Simulation summary

r2SCAN meta-GGA predicts that In3 Pd4 Sr2 Zn1 (space group No. 115) has a ratio of absorption cross-section to particle volume for a small sphere suspended in water at wavelengths of 400 to 700 nm of 35 μm²/μm³ and a ratio of absorption cross-section to particle volume for a small sphere suspended in water at wavelengths of 700 to 1350 nm of 4.3 μm²/μm³.
r2SCAN meta-GGA predicts that Ag5 F6 (space group No. 12) has a ratio of absorption cross-section to particle volume for a small sphere suspended in water at wavelengths of 400 to 700 nm of 4.8 μm²/μm³ and a ratio of absorption cross-section to particle volume for a small sphere suspended in water at wavelengths of 700 to 1350 nm of 20 μm²/μm³.
r2SCAN meta-GGA gives Ru3 Y2 (space group No. 64) a ratio of absorption cross-section to particle volume for a small sphere suspended in water at wavelengths of 400 to 700 nm of 10 μm²/μm³ and a ratio of absorption cross-section to particle volume for a small sphere suspended in water at wavelengths of 700 to 1350 nm of 3.8 μm²/μm³.
r²SCAN+rVV10 predicts that YBi (yttrium monobismuthide) (space group No. 194) has a ratio of absorption cross-section to particle volume for a small sphere suspended in water at wavelengths of 400 to 700 nm of 12 μm²/μm³ and a ratio of absorption cross-section to particle volume for a small sphere suspended in water at wavelengths of 700 to 1350 nm of 4.9 μm²/μm³.
r2SCAN meta-GGA gives In1 Sc1 Y1 (space group No. 194) a ratio of absorption cross-section to particle volume for a small sphere suspended in water at wavelengths of 400 to 700 nm of 19 μm²/μm³ and a ratio of absorption cross-section to particle volume for a small sphere suspended in water at wavelengths of 700 to 1350 nm of 5.2 μm²/μm³.
r2SCAN meta-GGA gives As2 Ga1 Ni9 (space group No. 123) a ratio of absorption cross-section to particle volume for a small sphere suspended in water at wavelengths of 400 to 700 nm of 18 μm²/μm³ and a ratio of absorption cross-section to particle volume for a small sphere suspended in water at wavelengths of 700 to 1350 nm of 2.2 μm²/μm³.
r2SCAN meta-GGA predicts that YSi (yttrium monosilicide) (space group No. 62) has a ratio of absorption cross-section to particle volume for a small sphere suspended in water at wavelengths of 400 to 700 nm of 13 μm²/μm³ and a ratio of absorption cross-section to particle volume for a small sphere suspended in water at wavelengths of 700 to 1350 nm of 6.8 μm²/μm³.
r2SCAN meta-GGA gives Ag1 Ba1 In1 Pd1 (space group No. 160) a ratio of absorption cross-section to particle volume for a small sphere suspended in water at wavelengths of 400 to 700 nm of 37 μm²/μm³ and a ratio of absorption cross-section to particle volume for a small sphere suspended in water at wavelengths of 700 to 1350 nm of 6.4 μm²/μm³.
r2SCAN meta-GGA predicts that Ga8 Ni6 Si1 (space group No. 148) has a ratio of absorption cross-section to particle volume for a small sphere suspended in water at wavelengths of 400 to 700 nm of 15 μm²/μm³ and a ratio of absorption cross-section to particle volume for a small sphere suspended in water at wavelengths of 700 to 1350 nm of 6.8 μm²/μm³.
r²SCAN+rVV10 predicts that As1 Ba2 Sb2 Sn2 (space group No. 12) has a ratio of absorption cross-section to particle volume for a small sphere suspended in water at wavelengths of 400 to 700 nm of 11 μm²/μm³ and a ratio of absorption cross-section to particle volume for a small sphere suspended in water at wavelengths of 700 to 1350 nm of 4.7 μm²/μm³.
r2SCAN meta-GGA gives Ga5 Mg3 (space group No. 63) a ratio of absorption cross-section to particle volume for a small sphere suspended in water at wavelengths of 400 to 700 nm of 6.5 μm²/μm³ and a ratio of absorption cross-section to particle volume for a small sphere suspended in water at wavelengths of 700 to 1350 nm of 3.0 μm²/μm³.
r2SCAN meta-GGA gives Ca1 In4 Zn1 (space group No. 63) a ratio of absorption cross-section to particle volume for a small sphere suspended in water at wavelengths of 400 to 700 nm of 9.2 μm²/μm³ and a ratio of absorption cross-section to particle volume for a small sphere suspended in water at wavelengths of 700 to 1350 nm of 2.8 μm²/μm³.